Computed values

(010)-oriented orthorhombic NaSr₃Sb₂H surface (Immm), 12.2 Å thin film; DFT (LDA) (remark: doubtful: it includes the strain energy of another functional's geometry); surface energy per unit area: 0.79 J/m^2
β-PtO2 (Pnnm), (110) surface, 9.5 Å film; DFT-HSE06 (remark: doubtful: it includes the strain energy of another functional's geometry); surface energy per unit area: 1.75 J/m^2
MnFe2Ni3 (C2/m), (100) surface, 11.1 Å film; MACE-MPA-0 (machine-learned potential); surface energy per unit area: 2.57 J/m^2
YScPd (P-62m), (10-10) surface, 18.3 Å film; DFT-r2SCAN; surface energy per unit area: 1.26 J/m^2
(100)-oriented orthorhombic ScMo₅ surface (Cmmm), 11.1 Å thin film; optPBE-vdW (remark: doubtful: it includes the strain energy of another functional's geometry); surface energy per unit area: 2.44 J/m^2
(100)-oriented tetragonal Cs₂ZnSnTe₄ surface (I4̄2m), 9.0 Å thin film; r²SCAN+SOC (remark: doubtful: it includes the strain energy of another functional's geometry); surface energy per unit area: 0.19 J/m^2
Si2CGe (Fmm2), (110) surface, 13.0 Å film; DFT-PBEsol; surface energy per unit area: 1.11 J/m^2
(110)-oriented monoclinic Y₈FeGa₂ surface (C2/m), 9.5 Å thin film; MACE-MPA-0 (machine-learned potential); surface energy per unit area: 0.91 J/m^2
(010)-oriented monoclinic CoCrP₂ surface (P2₁/m), 10.7 Å thin film; PET-OMat-S (machine-learned potential); surface energy per unit area: 1.80 J/m^2
(112̄0)-oriented rhombohedral LaAg₂Zn surface (R3̄m), 11.4 Å thin film; optB88-vdW (remark: doubtful: it includes the strain energy of another functional's geometry); surface energy per unit area: 0.99 J/m^2
(101̄0)-oriented beta-sodium azide surface, 8.4 Å thin film; rMS-RPBEl (remark: doubtful: it includes the strain energy of another functional's geometry); surface energy per unit area: 0.36 J/m^2
(100)-oriented tetragonal Sc₄CS₃ surface (I4/mmm), 10.1 Å thin film; DFT-HSE06 (remark: doubtful: it includes the strain energy of another functional's geometry); surface energy per unit area: 0.60 J/m^2
(101)-oriented δ′-dititanium nitride surface, 14.9 Å thin film; DFT-HSE06 (remark: doubtful: it includes the strain energy of another functional's geometry); surface energy per unit area: 2.68 J/m^2
Fr2Na3Br5 (C2/m), (100) surface, 13.2 Å film; r²SCAN+rVV10 (remark: doubtful: it includes the strain energy of another functional's geometry); surface energy per unit area: 0.28 J/m^2
TiVAl2 (P4/mmm), (110) surface, 5.8 Å film; DFT (LDA) (remark: doubtful: it includes the strain energy of another functional's geometry); surface energy per unit area: 2.12 J/m^2
(010)-oriented orthorhombic HfCoSi surface (Pnma), 5.7 Å thin film; DFT-r2SCAN; surface energy per unit area: 2.60 J/m^2
SrCuMnTe3 (P21/m), (001) surface, 9.0 Å film; DFT-r2SCAN; surface energy per unit area: 0.26 J/m^2
(110)-oriented tetragonal ScFeAl₂ surface (P4/mmm), 8.3 Å thin film; PET-OMat-S (machine-learned potential); surface energy per unit area: 1.46 J/m^2
BaPd2Ag4 (I4/mmm), (100) surface, 7.0 Å film; DFT (LDA) (remark: doubtful: it includes the strain energy of another functional's geometry); surface energy per unit area: 1.17 J/m^2
(100)-oriented orthorhombic CoPt₅ surface (Cmmm), 7.7 Å thin film; DFT-PBEsol; surface energy per unit area: 2.36 J/m^2
(110)-oriented tetragonal TiTaNb₂N₄ surface (P4mm), 8.6 Å thin film; DFT-HSE06 (remark: doubtful: it includes the strain energy of another functional's geometry); surface energy per unit area: 1.30 J/m^2
(111)-oriented cubic Tl₂ReCl₆ surface (Fm3̄m), 16.9 Å thin film; DFT-r2SCAN (remark: not the ground state); surface energy per unit area: 0.08 J/m^2
Sc2ZrAl5 (I4/mmm), (100) surface, 4.1 Å film; r²SCAN+D3(BJ)-ATM+SOC (remark: doubtful: it includes the strain energy of another functional's geometry); surface energy per unit area: 1.63 J/m^2
YGa3Al2 (P-3m1), (11-20) surface, 4.5 Å film; vdW-DF-C09 (remark: doubtful: it includes the strain energy of another functional's geometry); surface energy per unit area: 1.16 J/m^2